DFT results

PBEsol run on CoPt3Ni2Al5Cd [No. 12], close pair (remark: not the ground state) finished: near-Fermi-level density of states (DOS, window half-width ≈ 0.4 eV) = 0.444 states/eV per atom, degree of spin polarisation around EF = -7.79 %, total spin magnetic moment of the cell = 1.876 μB, largest atomic spin magnetic moment = 0.868 μB, E_int of the pair (< 0 for attraction) = -0.154 eV
r2SCAN run on Ta3V2N5 [P-6m2], neutral Ta vacancy (site 1 of 2), 40-atom cell, from the pure elements finished: E_form = 3.71 eV